DFT results

Within LDA, In substituting for Ag in B11 TiAg (P4/nmm) (25% In) is found to have an electronic DOS in a window of about ±0.4 eV centered on the Fermi energy of 0.677 states/eV per atom.
Within HSE06+D3(BJ), a sheet of GaS is found to have an E_vac − E_VBM of 6.7 eV.
Cu substituting for Mn (Cu(Mn)) in cesium manganese phosphide (CsMn2P2) (I4/mmm) (25% Cu-doped) was studied in PBE (remark: doubtful), where its lattice parameter a equals 3.908 angstrom, its c-axis length equals 14.58 angstrom, its mean dopant–neighbour distance over the 4 closest atoms equals 2.356 angstrom and its relative change in volume per atom equals 3.346 %.
A neutral interstitial B atom (B(i)) in C15 HfZn2 (supercell size: 24 atoms) was studied in PBEsol, where its electronic DOS in a window of about ±0.4 eV centered on the Fermi energy equals 0.736 states/eV per atom.